Computed values

Crystal & Symmetry & System & Theory & Remark & Result \\
\hline
InSc$_6$YN$_8$ & Cmmm & - & PBEsol & - & B$_0$ 202 GPa \\
CaMg$_2$NBi & P4/mmm & - & PBEsol & - & volume 18.9 Å3/atom \\
AlBN$_2$ & P3m1 & at 10 GPa & HSE06 & - & calculated band gap 5.56 eV \\
VNb$_2$Ta$_2$N$_5$ & P-6m2 & - & HISS & - & calculated band gap 0.00 eV \\
Cu$_4$Lu$_4$O$_4$SSe$_3$ & P4mm & on the lattice of La4Cu4O4SSe3 & r²SCAN & - & calculated min. direct gap 0.820 eV \\
SrS$_2$O$_6$ & R3 & - & MACE-MPA-0+D3(BJ) (machine-learned potential) & - & polycrystalline shear modulus in the Voigt-Reuss-Hill approximation 6.28 GPa; Young's modulus E in the Hill approximation 16.84 GPa; elastic constant C$_{11}$ 43.46 GPa; elastic constant C$_{12}$ 27.39 GPa; elastic constant C$_{13}$ 5.04 GPa; elastic constant C$_{33}$ 19.78 GPa \\
ScLuSe$_2$ & R-3m & - & PBEsol & without LO-TO splitting & maximum zone-center phonon frequency (no LO-TO splitting) 229 cm-1 \\
TaZr$_3$C & Pm-3m & - & SevenNet-l3i5 (machine-learned potential) & without LO-TO splitting & maximum zone-center phonon frequency (no LO-TO splitting) 413 cm-1 \\